Calculated properties

Cs4GaBr5 [I4] was studied in r2SCAN (remark: doubtful), where its hole mass (harmonic mean over directions) equals 2.768 m_e.
Ga3AlP2As2 [Pmm2] (at a pressure of 1.5 GPa) was studied in PBEsol (remark: without LO-TO splitting), where its highest zone-center phonon frequency equals 429 cm⁻¹.
Within BEEF-vdW, HfSiS4 [I41/amd] (remark: without LO-TO splitting) is found to have a highest zone-center phonon frequency of 564 cm⁻¹.
Within PBEsol, In6P3AsSb2 [P3m1] (-1% uniaxial strain along [1-100]) (remark: without LO-TO splitting) is found to have a highest zone-center phonon frequency of 313 cm⁻¹.
BaLiCu2 [R3m] was studied in r2SCAN+D3(BJ), where its volume equals 22.6 Å³ per atom.
Within r2SCAN+D3(BJ), NaScBi2O6 [R3] is found to have a mean electron effective mass of 0.51 electron masses.
MoW3N8 [P-6m2] was studied in PBEsol, where its calculated band gap equals 1.10 eV.
Within MACE-MPA-0 (machine-learned potential), Pb2AlNbO6 [Fm-3m] is found to have a Poisson's ratio (Hill average) of 0.293, a longitudinal speed of sound in a polycrystal of 5.611 km/s, a transverse speed of sound in a polycrystal of 3.034 km/s and an elastic Debye temperature of 433.6 K.